Crystal & System & Method & Remark & Result \\
\hline
hydroxylated m-HfO2(-111) slab with 2.3 singly coordinated and 2.3 bridge-bonded OH groups per nm² of surface & Hf atom (bonded to 4 O, and to 2 O of the surface) of intact adsorbed Hf(OtBu)4, surface coverage 0.57 nm⁻² & HSE06 ΔSCF on r²SCAN+rVV10 geometries & its lab check passed, but had no case like this; its calibration, in a metal, may not carry over; less sure for a transition metal in a compound & core-level Hf 4f7/2 binding energy (from the vacuum level of the adsorbate-free surface, calibrated to one measured line) 21.38 eV \\
hydroxylated hexagonal La2O3(0001), with 10.0 OH per nm² & Hf atom (in C7H12HfNO; bonded to O, N and 5 C, and to 3 O of the surface) of the adsorbed product of the step O-Hf(C5H5)(NMe2)2* + H2O → O-Hf(C5H5)(NMe2)(OH)* + HNMe2 (earlier: HfCp(NMe2)3 binds at O-H and loses NMe2 as HNMe2), coverage 0.83 per nm² & HSE06 ΔSCF on r²SCAN+rVV10 geometries & its lab check passed, but had no case like this; one of several forms of this termination; the surface is metastable, as it has a lower form; its calibration, in a metal, may not carry over; the product may have lower forms; a little less sure, as it converged slowly; less sure for a transition metal in a compound & core-level Hf 4f7/2 binding energy (from the vacuum level of the adsorbate-free surface, calibrated to one measured line) 19.71 eV \\
hydroxylated anatase TiO2(001), with 4.7 terminal OH per nm² & Hf atom (bonded to 4 Br, and to 4 O of the surface) of intact adsorbed HfBr4, coverage 0.78 per nm² & HSE06 ΔSCF on r²SCAN+rVV10 geometries & its lab check passed, but had no case like this; the real surface's full reconstruction is left out; its calibration, in a metal, may not carry over; less sure for a transition metal in a compound & core-level Hf 4f7/2 binding energy (from the vacuum level of the adsorbate-free surface, calibrated to one measured line) 22.42 eV \\
AlN(10-10), with one NH2 on each top Al and one H on each top N & Hf atom (bonded to 4 N, and to N of the surface) of intact adsorbed Hf(NMe2)4, coverage 1.08 per nm² & HSE06 ΔSCF on r²SCAN+rVV10 geometries & its lab check passed, but had no case like this; its calibration, in a metal, may not carry over; less sure for a transition metal in a compound & core-level Hf 4f7/2 binding energy (from the vacuum level of the adsorbate-free surface, calibrated to one measured line) 18.92 eV \\
clean C54-TiSi2(001) & Hf atom (bonded to H, 3 N and C, and to 2 Si of the surface) of intact adsorbed HfCp(NMe2)3, surface coverage 0.64 nm⁻² & PBEsol ΔSCF on r²SCAN+rVV10 geometries & its lab check passed, but had no case like this; the thin slab distorts; the surface is metastable, as it has a lower form; partly dissociated, with a bond stretched by over 18%; its calibration, in a metal, may not carry over; at best metastable, as a reacted form is lower; less sure for a transition metal in a compound & core-level Hf 4f7/2 binding energy (from the Fermi level, calibrated to one measured line) 15.05 eV \\
amorphous SiO2 with 4.1 F per nm² & Hf atom (bonded to 4 N, and to O of the surface) of intact adsorbed Hf(NEtMe)4, coverage 0.69 per nm² & r²SCAN ΔSCF on r²SCAN+rVV10 geometries & its lab check passed, but had no case like this; one small patch, and a learned potential made the glass; the surface is metastable, as it has a lower form; its calibration, in a metal, may not carry over; less sure for a transition metal in a compound & core-level Hf 4f7/2 binding energy (from the vacuum level of the adsorbate-free surface, calibrated to one measured line) 21.23 eV \\
(111) face of TiN with a full O adlayer, one-third H-capped, occupying the positions of the missing next N layer & Hf atom (in C11H24HfN3, which has no bond to the surface; bonded to 3 N and 5 C) of reacted HfCp(NMe2)3 (turned into C11H24HfN3 (with H from the slab, with no bond to the surface)), surface coverage 0.62 nm⁻² & r²SCAN ΔSCF on r²SCAN+rVV10 geometries & its lab check passed, but had no case like this; an idealized termination; its calibration, in a metal, may not carry over; other products may be lower; a charge-transfer final state, so the main line may lie higher; less sure for a transition metal in a compound & core-level Hf 4f7/2 binding energy (from the Fermi level, calibrated to one measured line) 16.65 eV \\
β-Si3N4 (0001) with surface densities of 6.0 nm⁻² for NH2 and 6.0 nm⁻² for NH & Hf atom (in a molecule with no bond to the surface; bonded to 2 Cl and 10 C) of intact adsorbed HfCp2Cl2, surface coverage 0.67 nm⁻² & HSE06 ΔSCF on r²SCAN+rVV10 geometries & its lab check passed, but had no case like this; its calibration, in a metal, may not carry over; less sure for a transition metal in a compound & core-level Hf 4f7/2 binding energy (from the vacuum level of the adsorbate-free surface, calibrated to one measured line) 20.93 eV \\
clean Cu2O(111) surface & Hf atom (bonded to 3 N and 5 C, and to O of the surface) of intact adsorbed HfCp(NMe2)3, surface coverage 0.81 nm⁻² & PBEsol ΔSCF on r²SCAN+rVV10 geometries & its lab check passed, but had no case like this; another termination may be more stable; the surface is metastable, as it has a lower form; partly dissociated, with a bond stretched by over 18%; its calibration, in a metal, may not carry over; less sure, as electrons probably drifted into a level that the hole pulls down; less sure for a transition metal in a compound & core-level Hf 4f7/2 binding energy (from the vacuum level of the adsorbate-free surface, calibrated to one measured line) 20.98 eV \\